Formula & System & Method & Remark & Result \\
\hline
(101) surface of α-cristobalite SiO$_2$ with a single-silanol density of 4.9 nm⁻² & surface O atom (bonded to Si, and to B of the adsorbate; 0.3 Å below the adsorbate-free surface's top heavy atom) beside the adsorbed product of the step O-H* + B(OEt)3 → O-B(OEt)2* + EtOH, θ = 0.61 nm⁻² & r2SCAN+rVV10 & the product may have lower forms & bond distance R(O–Si) 1.60 Å; bond length between surface O and adsorbate B 1.37 Å \\
a-Si$_2$N$_2$O whose surface holds 1.7 NH$_2$, 3.4 OH and 3.4 NH per nm² & surface O atom (bonded to Si, and to B of the adsorbate; 1.0 Å below the adsorbate-free surface's top heavy atom) beside intact adsorbed BCl3, θ = 0.85 nm⁻² & r2SCAN+rVV10 & one small patch, and a learned potential made the glass; the surface is metastable, as it has a lower form; a bond of the surface opens & bond distance R(O–Si) 1.61 Å; bond length between surface O and adsorbate B 1.40 Å \\
Si$_{0.5}$Ge$_{0.5}$(100) passivated with OH on the Si end and H on the Ge end of every dimer, switching sides from one dimer to the next in the row & surface O atom (bonded to Si, and to Si of the adsorbate; level with the adsorbate-free surface's top heavy atom) beside the adsorbed product of the step O-H* + Si2Cl6 → O-Si(SiCl3)Cl2* + HCl (SiCl3 = trichlorosilyl), θ = 0.82 nm⁻² & r2SCAN+rVV10 & one random arrangement of the alloy; the product may have lower forms & bond distance R(O–Si) 1.67 Å; bond length between surface O and adsorbate Si 1.60 Å \\
bare m-ZrO$_2$($\bar{1}$11) surface & O atom (in C3H9OSi; bonded to Si, and to Zr of the surface) of reacted SiMe3(OH) (split into C3H9OSi (on Zr) and H (on O)), θ = 0.75 nm⁻² & r2SCAN+rVV10 & other products may be lower & bond distance R(O–Si) 1.64 Å; adsorbate–surface O–Zr bond length 2.00 Å; vertical position with respect to the top non-H surface atom prior to adsorption 0.7 Å \\